DFT results

Q: What does scalar-relativistic ωB97M-V give for a pair of neutral N and Rh atoms in vacuum (lowest electronic state found, head-on collision, by centre-of-mass energy) (remark: not checked against measurements)?
A: The distance of closest approach at 1000 eV is 0.4267 Å and the distance of closest approach at 3000 eV is 0.2772 Å.